Computed values

At the r2SCAN+U level, Li4 Ni3 O16 Ti5 (No. 10) shows a magnetic moment of 0.14 μB/atom.

At the r2SCAN+rVV10 level, the (110) surface of Li2In2GeS6 (Cc) shows an E_surf of 0.45 J/m².

At the rev-vdW-DF2 level, Cu1 K1 Se2 (No. 47) shows a mass density of 4.02 g/cm³, a formation energy with respect to competing phases of 44 meV atom⁻¹ and a DOS at the Fermi level of 0.22 per eV per atom.

According to DFT-r2SCAN, eta6-Cu₅Sn₄ (No. 5) has a volume of 17.5 Å³/atom.

At the DFT-r2SCAN level, Ho5 S7 (No. 12) shows a bulk elastic modulus of 86 GPa.

According to DFT-r2SCAN, PbIn2O5 (Pnma) has a rigidity modulus of 40 GPa and a Young modulus of 109 GPa.

At the Boltzmann equation in PBEsol level, Na2 Se5 Sn2 (No. 61) (temperature: 300) shows a PBEsol-BTE average phonon linewidth normalized by frequency at 300 K of 10.27 %.

According to r2SCAN+DMFT at 600 K with a fixed double counting, Ru (Fm-3m) has a relative change in resistivity for a tenfold reduction in the assumed scattering rate of 87 %.

At the DFT-r2SCAN level, La3 Mo2 N6 (No. 139) shows a volume of 14.6 Å³/atom.

At the r2SCAN, for the best-conducting or the mean polarisation level, Nb1 Se5 (No. 63) (remark: above a zero of ε1 at 2.06 eV that is too damped to count) shows a first plasmon energy E_p (best-conducting or mean polarisation) of 7.59 eV.

According to DFT-PBEsol, La4 N5 Zr1 (No. 79) has a mass density of 7.12 g/cm³, a formation energy with respect to competing phases of 21 meV atom⁻¹ and a DOS at the Fermi level of 0.22 per eV per atom.

At the DFT-r2SCAN level, Pd4Zn3 (R-3) shows a calculated energy gap of 0.00 eV.